BaSr3SSe3 [Pmmm] was studied in DFT (PBEsol), where its mean electronic relative permittivity equals 5.309 and its long-wavelength refractive index (mean over directions) equals 2.304.

Sc2GaP [Cmcm] (-0.5% biaxial strain in the (001) plane) was studied in DFT (PBEsol), where its lowest optical phonon at the zone centre (negative if imaginary) equals 78.67 cm⁻¹.